CuAu-I ordered In₀.₅Ga₀.₅As in P4̄m2, Si_In–V_In, an ordered alloy, in its lowest form at each charge by HSE06 (remark: the spin is unsure; not checked against measurements) → thermodynamic transition level ε(0/-1) relative to the valence band maximum at a hydrostatic volumetric strain of -1.5% 0.150 eV, thermodynamic transition level ε(0/-1) relative to the valence band maximum at a hydrostatic volumetric strain of +1.5% 0.226 eV, thermodynamic transition level ε(0/-1) relative to the valence band maximum under -2% biaxial strain in the (001) plane 0.061 eV, thermodynamic transition level ε(0/-1) relative to the valence band maximum under +2% biaxial strain in the (001) plane 0.287 eV, thermodynamic transition level (0/-1) relative to the valence band maximum, uniaxial stress along [100] (tetragonal axes) giving -1% strain, energetically preferred orientation 0.104 eV, thermodynamic transition level (0/-1) relative to the valence band maximum, uniaxial stress along [100] (tetragonal axes) giving +1% strain, energetically preferred orientation 0.176 eV
Ru in P6₃/mmc, ordered Mo-for-Ru substitution (1 per 16 Ru sites), neutral Ru15Mo cell of symmetry P-6m2, in tension along [0001], other stresses relaxed by r2SCAN → volume change at 1% tensile strain 0.5 %, volume change at 2.5% tensile strain 1.4 %, volume change at 5% tensile strain 2.9 %, volume change at 7.5% tensile strain 4.6 %, volume change at 8.8% tensile strain 5.4 %, volume change at 10% tensile strain 6.3 %
ordered In₀.₅Al₀.₅P in P4̄m2, Pd_Al by HSE06 (remark: less sure for a partly filled d or f shell) → trap level Et − Ev (0/+) 0.27 eV, trap depth Ec − Et (0/+) 2.00 eV, trap level Et − Ev (-/0) 0.76 eV, trap depth Ec − Et (-/0) 1.51 eV, trap level Et − Ev (2-/-) 1.58 eV, trap depth Ec − Et (2-/-) 0.68 eV
Ag_i in amorphous W₆₄B₂₀N₁₆, relaxed from the largest voids, mean over sites by PBEsol on r2SCAN geometries (remark: not checked against measurements; a learned potential made the glass; the glass settled further at some sites) → insertion energy relative to bulk Ag 1.79 eV
hydrolytic cleavage of the germanium–oxygen bond of the GeO₂ model compound Ge(OH)₃-OGe(OH)₃ by H2O in an aqueous medium, no further explicit waters, etchant at 1 mol/L, an alternative to the lowest path found, associative path by PBE0-D3(BJ)/SMD//B3LYP-D4 (remark: this method missed its lab check) → ΔG‡ at 25 °C (maximum rise in G from the reactants or any prior minimum) 104.5 kJ/mol
W in Pm3̄n, migration of the He interstitial, at the highest saddle for diffusion in three dimensions, He next to 5 W by r2SCAN (remark: rough, from a coarse k-mesh) → relaxation volume 4.9 Å³
Zn4SeS3 in P-43m, P on S's site, an ordered alloy by r2SCAN with HSE06 band edges (remark: this method missed its lab check) → highest stable charge state 1 e, lower end of the stable charge-state range -1 e
AlN, Nᵢ–Nᵢ, charge -2, Cs symmetry, atom: the defect's N with the longer distance to its nearest N, with 1 N and 4 Al as neighbours by r2SCAN → highest single-atom vibrational wavenumber with all other atoms frozen 839 cm^-1, single-atom vibrational frequency along the axis of intermediate stiffness with all other atoms frozen 653 cm^-1, Einstein-oscillator wavenumber ν̃_E for one atom vibrating along its axis of smallest force constant in an otherwise rigid lattice 325 cm^-1
gaseous Co(acac)(CO), name: (acetylacetonato)(carbonyl)cobalt by PBE0-D3(BJ)//ωB97X-D3(BJ) (remark: the singlet is spin-contaminated, so the true gap is probably about twice this) → electronic energy of the singlet state with respect to the triplet state 0.55 eV
gas-phase formation of AlH₂Cl and BH₂CH₃ from AlH(CH₃)Cl and BH₃ via ligand exchange by collision-limit rate theory on r2SCAN-D4//ωB97X-D3(BJ) (remark: not checked against measurements; no saddle was found, and the real rate may be far lower; the pair may be trapped as a complex) → log10 k∞ at 100 °C (upper limit, k∞ in cm³ molecule⁻¹ s⁻¹) -9.2, log10 k∞ at 200 °C (upper limit, k∞ in cm³ molecule⁻¹ s⁻¹) -9.2, log10 k∞ at 300 °C (upper limit, k∞ in cm³ molecule⁻¹ s⁻¹) -9.1, log10 k∞ at 400 °C (upper limit, k∞ in cm³ molecule⁻¹ s⁻¹) -9.1
pseudomorphic Si0.5Ge0.5 on Si(001), Ge atom (bonded to 3 Si at 2.40 to 2.67 Å and 1 Ge at 2.52 Å; 2.1 Å from the defect's centre; 6.0 Å into the Si0.5Ge0.5 from the interface) at a Ge vacancy (charge -2; 4.9 Å into the Si0.5Ge0.5 from the interface) in a stack by PBEsol ΔSCF on HSE06 geometries (remark: atoms' shifts narrowly missed their lab check; one small model of the interface) → defect-induced shift in the Ge 2p binding energy of the same atom -0.77 eV, Ge 2p initial-state shift referenced to the same atom without the defect -0.65 eV, ΔEB^final(Ge 2p), screening term only, vs. the same atom without the defect -0.12 eV
bare monoclinic HfO2(-111), surface Hf atom (bonded to 6 O, and to Br of the adsorbate; 1.3 Å below the adsorbate-free surface's top heavy atom; one of 2 alike) beside reacted Br2 (split into Br (on Hf) and Br (on O)), coverage 0.76 per nm² by PBEsol ΔSCF on r2SCAN+rVV10 geometries (remark: its lab check passed, but had no case like this; other products may be lower; less sure for a transition metal in a compound) → Hf 4f7/2 BE shift from the substrate signal 0.09 eV
TaN in P6̄m2, vacancy-mediated Rh diffusion, on Ta's site, paired with a vacancy of Ta by r2SCAN → Bader charge of Rh in the lowest-energy configuration 0.32 e, magnetic moment of Rh in the lowest-energy state 0 Bohr magnetons, relaxation volume in the lowest-energy state -2.7 Å³, closest Rh-N contact in the lowest-energy structure 1.98 Å
Al₂O₃/GaN(0001), Ga atom (bonded to 1 O at 1.91 Å, 2 N at 1.92 to 1.93 Å and 1 F at 1.95 Å; bonded to the added F; 0.6 Å into the GaN from the interface at the Ga face (0001) of GaN) at an N vacancy with added F (charge 0; 0.4 Å into the GaN from the interface at the Ga face (0001) of GaN) in a stack by HSE06 ΔSCF (remark: atoms' shifts narrowly missed their lab check; one small model of the interface; the glass has partly ordered) → ΔBE(Ga 2p) vs. the interior average of defect-free GaN 1.15 eV
Al₂SiO₅/GaN(0001) interface with a nearby nitrogen vacancy, 0.8 Å into the GaN from interface 2, the N face, (000-1), of GaN against Al2SiO5 by HSE06 (remark: one site in one model; shallow levels aren't counted; includes a wider rearrangement of the stack) → q(EF = E_VBM), GaN 3 e, q (EF at GaN CBM) 1 e
hexagonal 4H-SiC(112̄0), initially bare, with O adsorbed at 3.7 per nm², 1.07 nm² cell by r2SCAN+rVV10 (remark: a lower structure may exist; a rebuilt layer, which a real surface needn't reach; from a provisional projection) → ICOHP(O-Si), mean for added O bonded to 2 Si -8.45 eV, avg. O-Si bond order from ICOBI, added O on 2 Si 0.76